Simulation summary

Task: estimate the rev-vdW-DF2 result for the v_Mo^0 defect in tantalum molybdenum tin sulfide TaMo2SnS8 (P-6m2) (36-atom simulation cell).
Answer: density of states within about 0.4 eV of the Fermi level 0.294 states/eV per atom

Q: What does r2SCAN give for the Cl_P defect (site 1 of 5) in beryllium phosphide BeP2 (C2/c) (1/48 substitution) (remark: doubtful: the moment doesn't fit the electron count, so bands are partly filled on this k-mesh)?
A: The calculated gap between filled and empty levels is 0.000 eV.

Task: estimate the HSE06 result for the Ge_As defect in barium platinum arsenide BaPt2As2 (I4/mmm) (1/10 substitution).
Answer: density of states within about 0.4 eV of the Fermi level 0.370 states/eV per atom

Task: estimate the r2SCAN+SOC result for the (001) PtSbTe surface (P2_13) (t_film = 6.5 Å) (remark: doubtful: it includes the strain energy of another functional's geometry).
Answer: surface energy 0.49 J/m²

Q: What does r2SCAN+D3(BJ) give for a neutral Se vacancy (site 1 of 3) in Hf3ZrSe3Te5 (P3m1) (48-atom cell)?
A: The mean outward shift of the defect site's first shell of neighbours is 0.036 Å and the largest shift of a host atom is 0.050 Å.

Task: estimate the r2SCAN result for the v_Zr^0 defect (site 2 of 3) in zirconium tantalum carbide ZrTaC2 (P3m1) (36-atom simulation cell).
Answer: density of states within about 0.4 eV of the Fermi level 0.262 states/eV per atom

Task: estimate the rev-vdW-DF2 result for ordered NpOI0.5Br0.5 (Imma) (remark: doubtful: the cell and its end members may not have kept one structure).
Answer: energy of mixing from NpOI and NpOBr in the P4/nmm structure 7.698 meV/atom

Task: estimate the PET-MAD-S 1.6 (machine-learned potential) result for the francium silver sulfide FrAgS (Cmcm).
Answer: lowest optical phonon at the zone centre (negative if imaginary) 40.75 cm⁻¹